Simulation summary

According to ωB97X-D3(BJ), the gas-phase protonolysis TS for Rh(CH₂CHCH₂)(CO)₂ + CH₃SH → Rh(CH₃S)(CO)₂ + CH₃CHCH₂ (singlet PES) has a magnitude of ν_imag of 1146 cm⁻¹ and a Hirshfeld charge of the first reactant fragment of -0.03 e. According to ωB97X-D3(BJ), the gas-phase ligand-exchange TS for HfI₄ + GeH₄ → HfHI₃ + GeH₃I (singlet PES) has a magnitude of ν_imag of 180 cm⁻¹, a r_Hf–Ge (extra reactant–reactant bond) of 2.87 Å, a Mayer bond order for the additional inter-reactant Hf-Ge bond of 0.36, a r_Hf–H (extra reactant–reactant bond) of 2.28 Å, a Mayer bond order for the additional inter-reactant Hf-H bond of 0.18 and a Hirshfeld charge of the first reactant fragment of -0.10 e. According to ωB97X-D3(BJ), the transition state of the gas-phase ligand exchange Hf(N(CH3)2)3Cp + AlCl3 → Hf(N(CH3)2)3Cl + AlCpCl2 (singlet PES) has a magnitude of ν_imag of 56 cm⁻¹, a r_N–Al (extra reactant–reactant bond) of 1.87 Å, a Mayer bond order for the additional inter-reactant N-Al bond of 0.83, a r_H–Al (extra reactant–reactant bond) of 2.17 Å, a Mayer bond order for the additional inter-reactant H-Al bond of 0.13 and a Hirshfeld charge of the first reactant fragment of 0.27 e. According to ωB97X-D3(BJ), the gas-phase protonolysis TS for Ti(OH)₃Cl + H₂O → Ti(OH)₄ + HCl (singlet PES) has a magnitude of ν_imag of 563 cm⁻¹ and a Hirshfeld charge of the first reactant fragment of -0.05 e. According to ωB97X-D3(BJ), the gas-phase ligand-exchange TS for ZrF₄ + SiH(CH₃)₃ → ZrHF₃ + SiF(CH₃)₃ (singlet PES) has a magnitude of ν_imag of 149 cm⁻¹, a r_Zr–Si (extra reactant–reactant bond) of 2.96 Å, a Mayer bond order for the additional inter-reactant Zr-Si bond of 0.20 and a Hirshfeld charge of the first reactant fragment of -0.12 e. At the ωB97X-D3(BJ) level, the transition state of the gas-phase ligand exchange PtH2(CH3)Cp + BH3 → PtH3Cp + BH2CH3 (singlet PES) shows a magnitude of ν_imag of 286 cm⁻¹, a r_Pt–B (extra reactant–reactant bond) of 2.49 Å, a Mayer bond order for the additional inter-reactant Pt-B bond of 0.20 and a Hirshfeld charge of the first reactant fragment of 0.18 e. At the B3LYP-D4/C-PCM level, the first transition state in the aqueous cleavage of the Hf-N bond of Hf(OH)3-NHHf(OH)3 (a cluster model of the oxidised surface of a nitride of Hf) by H3PO4 (3 further explicit waters, etchant at 1 mol/L, a path on which the metal first binds the new group; at this point: Hf-O forms) shows a magnitude of the imaginary frequency ν‡ of 60 cm⁻¹. According to ωB97X-D3(BJ), the gas-phase protonolysis TS for SiBr(OH)₃ + H₂O → Si(OH)₄ + HBr (singlet PES) has a magnitude of ν_imag of 88 cm⁻¹ and a Hirshfeld charge of the first reactant fragment of -0.27 e. At the ωB97X-D3(BJ) level, the transition state of the gas-phase oxidative addition Rh(C2H4)2(acac) + Si2H6 → Rh(C2H4)2(SiH3)2(acac) (singlet path; acac: acetylacetonate) shows a magnitude of ν_imag of 152 cm⁻¹ and a Hirshfeld charge of the first reactant fragment of 0.14 e. According to ωB97X-D3(BJ), the transition state of the gas-phase protolysis BCl2OH + H2O → BCl(OH)2 + HCl (singlet path) has a magnitude of ν_imag of 853 cm⁻¹ and a Hirshfeld charge of the first reactant fragment of -0.21 e. According to ωB97X-D3(BJ), the transition state for the oxidative addition reaction CoH(PF₃)₃ + Si₂H₆ → CoH(SiH₃)₂(PF₃)₃ in the gas phase (singlet PES) has a magnitude of ν_imag of 411 cm⁻¹ and a Hirshfeld charge of the first reactant fragment of -0.02 e. According to ωB97X-D3(BJ), the transition state of the gas-phase reaction CoCp2 + SiF(OSiH3)3 → CoCpF + Si(OSiH3)3(cyclo[CHCHCHCHCH]) (doublet path; second reactant: a molecular model of a fluoride; surface modeled: silica) (remark: spin-contaminated) has a magnitude of ν_imag of 186 cm⁻¹, a Hirshfeld charge of the first reactant fragment of 0.16 e and a N_α − N_β on the first reactant fragment of 0.98. At the ωB97X-D3(BJ) level, the transition state of the gas-phase abstraction Rh(C2H4)2(acac) + NH2 → Rh(CH3C(O)CHC(CH2)O)(C2H4)2 + NH3 (doublet path; acac: acetylacetonate) shows a magnitude of ν_imag of 1778 cm⁻¹, a Hirshfeld charge of the first reactant fragment of 0.03 e and a N_α − N_β on the first reactant fragment of 0.43. At the ωB97X-D3(BJ) level, the gas-phase protonolysis TS for SiHCl₃ + PH₃ → PH₂SiHCl₂ + HCl (singlet PES) shows a magnitude of ν_imag of 970 cm⁻¹, a r_Cl–P (extra reactant–reactant bond) of 2.85 Å, a Mayer bond order for the additional inter-reactant Cl-P bond of 0.21 and a Hirshfeld charge of the first reactant fragment of -0.32 e. According to ωB97X-D3(BJ), the abstraction TS for HfI₄(g) + GeH₃(g) → HfI₃(g) + GeH₃I(g) (on the doublet potential energy surface) has a magnitude of ν_imag of 50 cm⁻¹, a Hirshfeld charge of the first reactant fragment of -0.22 e and a N_α − N_β on the first reactant fragment of 0.97. At the ωB97X-D3(BJ) level, the transition state of the gas-phase protolysis Ta(OH)2I3 + H2O → Ta(OH)3I2 + HI (singlet path, step 2 of 2) shows a magnitude of ν_imag of 614 cm⁻¹ and a Hirshfeld charge of the first reactant fragment of -0.03 e.